Calculated properties

Crystal & Symmetry & System & Method & Remark & N↑ − N↓ in the atom's Voronoi cell [electrons] \\
\hline
ordered Hf0.5Zr0.5O2 & Pc & complex of fluorine at the oxygen position and fluorine at the oxygen position, polar orthorhombic phase, Hf and Zr in alternate (001) planes, charge -1, spin 1/2, on the O site with 1 Hf and 2 Zr at a mean 2.11 Å and the O site with 1 Hf and 2 Zr at a mean 2.11 Å, about C1 symmetry, nucleus: Hf with 7 O at 2.04 to 2.23 Å, 3.5 Å from the atom with the most spin & r²SCAN on HSE06 geometries & this charge is never the stable one & 0.057 \\
m-HfO2 & - & complex of tantalum at the hafnium position and indium at the hafnium position, charge -1, spin 1/2, about C1 symmetry, nucleus: Ta with 7 O at 2.01 to 2.23 Å, part of the defect and with the most spin & r²SCAN on HSE06 geometries & - & 0.645 \\
alpha-Al2O3 & - & complex of an interstitial copper atom and calcium at the aluminum position, charge +1, spin 1/2, about C1 symmetry, nucleus: Cu with 6 O at 1.86 to 2.03 Å and 2 Al at 2.23 to 2.27 Å, part of the defect and with the most spin & DD-PBE0 on HSE06 geometries & - & 0.735 \\
4H-SiC & - & complex of a carbon self-interstitial and a silicon antisite on the carbon site, 4H polytype, charge +1, spin 1/2, on the quasi-cubic site of C, about Cs symmetry, nucleus: Si with 1 C at 1.90 Å and 4 Si at 2.18 to 2.33 Å, part of the defect, 1.9 Å from the atom with the most spin & PBEsol on HSE06 geometries & this charge is never the stable one & 0.046 \\
diamond cubic Si & Fd-3m & complex of an interstitial iron atom and a gold substitutional, charge +1, spin 1, about Cs symmetry, nucleus: Si with 4 Si at 2.34 to 2.40 Å and 1 Fe at 2.57 Å, 2.57 Å from the atom with the most spin & DD-PBE0 on HSE06 geometries & may be spin-contaminated & 0.026 \\
wurtzite AlN & P63mc & manganese at the aluminum position, charge -1, spin 5/2, about C3v symmetry, nucleus: Mn with 4 N at 2.06 to 2.08 Å, part of the defect and with the most spin & PBEsol on HSE06 geometries & - & 4.292 \\